According to DD-RSH-CAM, Cl on O's site in ZrSiO4 in I41/amd (remark: this method missed its lab check) has a most positive thermodynamically stable charge state of 1 e and a lowest thermodynamically stable charge state of -1 e.

At the RPBE//rev-vdW-DF2 level, H loss from cyclo[CH(O)CHCHCHCH]* to the surface, giving cyclo[CCHCH(O)CHCH]* + H*, on Mo(321) (remark: not checked against measurements) shows a surface reaction energy ΔE, each adsorbate in its own cell of 0.21 eV.

According to rev-vdW-DF2, the band of the O-H stretch of hydrogen-bonded OH bonded to two Hf (the lower in wavenumber of 2 such; one mode per cell) at the reacting site after the step O-H* + HfI4 → O-HfI3* + HI on hydroxylated (-111) surface of monoclinic HfO2 with 2.3 terminal OH/nm² and 2.3 bridging OH/nm² (cell covering 1.3 square nanometres) (remark: not checked against measurements; the product may have lower forms) has an infrared band strength per cell for out-of-plane polarisation of 29 km/mol.

According to r²SCAN+rVV10//rev-vdW-DF2, the reaction Mo(N(CH3)2)2* → Mo(CH3NCH2)(N(CH3)2)* + H* on Mo/N-terminated β-Mo2N(001) (remark: the same calculation in rev-vdW-DF2 missed its lab check; the barrier may be too low, as DFT didn't follow the whole path) has an activation energy from the adsorbed reactant of 0.70 eV.

According to LC-ωPBE-D3(BJ)/SMD//B3LYP-D4, Si-Ge bond breaking by F⁻(aq) in SiGe modeled as a SiH(GeH3)F-GeH3 cluster (3 added explicit waters, c(etchant) = 1 mol/L, associative path instead of the lowest path located) (remark: this method missed its lab check; rough, as a constrained structure stands in for a saddle; ωB97M-V's barriers for Ge and SiGe are far above those from measured etch rates) has a ΔG‡(25 °C, largest rise from reactants or any earlier minimum) of 64.4 kJ/mol.

According to ωB97M-V//ωB97X-D3(BJ), gaseous RuF2 (name: ruthenium difluoride) has a Ru(5s) character of the attached electron's orbital at the anion's equilibrium geometry of 52 %, a Ru(4d) character of the attached electron's orbital at the anion's equilibrium geometry of 43 % and a root-mean-square radius of the excess electron's orbital at the optimized anion geometry of 1.7 Å.

At the GGA-PBEsol level, Ce-doped o-HfO2 (Pca2₁) at 12.5% of the cation sites, with the dopants layered in successive adjacent cation planes perpendicular to a (fully relaxed Hf28Ce4O64 supercell) (remark: not checked against measurements) shows a direction-averaged optical permittivity of 5.50.

According to optB88-vdW//rev-vdW-DF2, SiF-covered Si-terminated NiSi2(111) (1.15 nm² of surface per periodic cell) (remark: not checked against measurements) has an average formation energy per adsorbate at a coverage of 0.9 nm⁻², relative to gas-phase HF, SiH4 and H2 of -1.04 eV, an average formation energy per adsorbate at a coverage of 5.2 nm⁻², relative to gas-phase HF, SiH4 and H2 of -1.54 eV, an average formation energy per adsorbate at a coverage of 7.8 nm⁻², relative to gas-phase HF, SiH4 and H2 of -1.29 eV, an average formation energy per adsorbate at a coverage of 10.4 nm⁻², relative to gas-phase HF, SiH4 and H2 of -1.21 eV and an average formation energy per adsorbate at a coverage of 12.2 nm⁻², relative to gas-phase HF, SiH4 and H2 of -1.06 eV.

According to r²SCAN ΔSCF on r²SCAN+rVV10 geometries, an O atom (bonded to 2 H, and to Si of the surface) of intact adsorbed H2O on clean CoSi2(111) with the surface stacking sequence Si/Co/Si (surface coverage 0.91 nm⁻²) (remark: not checked against measurements) has a ΔE_B(O 1s) relative to O bound to 2 H in H2O(g), with the adsorbate-free work function φ added to the Fermi-referenced E_B of -0.50 eV, an initial-state O 1s CLS vs O bonded to 2 H in H2O(g), after adding Φ of the adsorbate-free surface of 3.62 eV and a core-hole relaxation component of the oxygen 1s binding energy shift relative to O bonded to 2 H in an isolated H2O molecule, vacuum-aligned by adding the work function of the adsorbate-free slab of -4.12 eV.

According to r²SCAN on r²SCAN+rVV10 geometries, substitutional Zr on the Nb site at the 180° (11-20) domain wall of LiNbO3 (R3c) (Y-type domain wall, defect charge -1, position (0, 0, 0) referred to the paraelectric parent's rhombohedral cell, one defect per 82 Å² in the wall plane) (remark: not checked against measurements; uncorrected for its images' field, which can attract the wall) has an activation energy of the single wall step that crosses the defect, taken in the easier direction of 0.114 eV, an activation energy for the domain wall to step through the defect (harder direction) of 0.114 eV, an overall DW propagation barrier across the defect site (easier direction) of 0.290 eV and a ΔE_barrier for the DW to pass the defect, overall, harder direction of 0.291 eV.

According to r²SCAN on r²SCAN+rVV10 geometries, an N atom (in N2; bonded to N) of reacted N2O (split into N2 (on Ru) and O (on Al and Ru)) on bare RuAl(110) (coverage 1.00 per nm²) (remark: other products may be lower) has a Bader charge on N in the ground state of 0.31 e, a net Bader charge of the core-ionized nitrogen atom, core-hole charge included of -0.65 e and a Bader electrons gained by the adsorbate upon core-hole creation (overestimates the charge transfer) of 0.99.

According to transition-state theory on PBEsol, an isolated Ru adatom on 2 ML of pseudomorphic Cu on Rh(111) (remark: not checked against measurements; the added element's arrangement is assumed; the prefactor is assumed, and may be tenfold off) has a per-path rate constant for adatom exchange with a surface atom at 25 °C of 7.4e+08 s⁻¹, a per-path rate constant for adatom exchange with a surface atom at 100 °C of 5.7e+09 s⁻¹, a per-path rate constant for adatom exchange with a surface atom at 250 °C of 6.3e+10 s⁻¹ and a per-path rate constant for adatom exchange with a surface atom at 400 °C of 2.6e+11 s⁻¹.